DFT results

| Crystal | Symmetry | Theory | Result |
|---|---|---|---|
| trigonal Cs3CaGe2Br9 | P-3m1, #164 | r2SCAN+rVV10 | band centre from the valence band top (filled shells, Br 4p) -2.37 eV |
| Rb2MgZr2Te6 | C2/m | r2SCAN+rVV10 | band centre from the valence band top (filled shells, Te 5p) -2.25 eV |
| tetragonal Cs2ZrIBr5 | I4mm, #107 | r2SCAN+rVV10 | band centre from the valence band top (filled shells, Br 4p) -1.85 eV |
| tetragonal Rb2MgSnSe4 | I-42m, #121 | r2SCAN+rVV10 | band centre from the valence band top (filled shells, Se 4p) -1.31 eV |
| CsInBr4 | Pnma | r2SCAN+rVV10 | band centre from the valence band top (filled shells, Br 4p) -0.99 eV |
| orthorhombic Ba2CeHgSe5 | Cmc2_1, #36 | r2SCAN+rVV10 | band centre from the valence band top (filled shells, Hg 5d) -6.44 eV; electrons per atom (filled shells, Se 4p) 4.9; band centre from the valence band top (filled shells, Se 4p) -1.72 eV |
| triclinic KBiCu2S3 | P-1, #2 | DFT (r2SCAN) | band centre from the valence band top (filled shells, Cu 3d) -2.10 eV; electrons per atom (filled shells, S 3p) 4.9; band centre from the valence band top (filled shells, S 3p) -3.55 eV |
| monoclinic Rb2AgAcBr6 | P2_1/c, #14 | r2SCAN+rVV10 | band centre from the valence band top (filled shells, Ac 5f) -1.53 eV; electrons per atom (filled shells, Br 4p) 5.5; band centre from the valence band top (filled shells, Br 4p) -1.78 eV |
| tetragonal Cs2AmCl6 | I4/mmm, #139 | r2SCAN+rVV10 | band centre from the valence band top (filled shells, Cl 3p) -1.90 eV |
| orthorhombic CsCdNpTe3 | Cmcm, #63 | r2SCAN+rVV10 | band centre from the valence band top (filled shells, Np 5f) -0.79 eV; electrons per atom (filled shells, Te 5s) 1.8; band centre from the valence band top (filled shells, Te 5s) -11.03 eV; electrons per atom (filled shells, Te 5p) 4.8; band centre from the valence band top (filled shells, Te 5p) -2.39 eV |
| tetragonal BaAc2MnS5 | I4/mcm, #140 | r2SCAN+rVV10 | band centre from the valence band top (filled shells, Ac 5f) -2.86 eV; electrons per atom (filled shells, S 3p) 4.9; band centre from the valence band top (filled shells, S 3p) -2.30 eV |
| monoclinic TlZnGaBr4 | P2_1/m, #11 | r2SCAN+rVV10 | band centre from the valence band top (filled shells, Ga 4s) -2.83 eV; electrons per atom (filled shells, Ga 4p) 0.9; electrons per atom (filled shells, Br 4p) 5.5; band centre from the valence band top (filled shells, Br 4p) -2.01 eV |